Calculated properties

crystal; system; functional; remark; result
O vacancy near the (11̄00)-oriented 4H-SiC/SiO₂ interface; interface 2, depth 4.6 Å into a-SiO₂, 2 silicon neighbors; HSE06; "one site in one model; this method missed its lab check"; isotropic Si-29 hyperfine coupling of the atom with the most spin (charge state +1) -1246.1 MHz
an N vacancy near the interface of SiO2 on Si3N4; 3.1 Å into the amorphous Si3N4 from interface 1, at a site bonded to 3 Si; HSE06; "one site in one model; this method missed its lab check"; isotropic Si-29 hyperfine coupling of the atom with the most spin (charge state -4) -1099.0 MHz
a regular Si-Si bond with added H and Cl near the interface of SiO2 on Si(001) (model 2); 1.9 Å into the Si from interface 1; HSE06; "one site in one model; this method missed its lab check"; isotropic Si-29 hyperfine coupling of the atom with the most spin (charge state +1) -151.9 MHz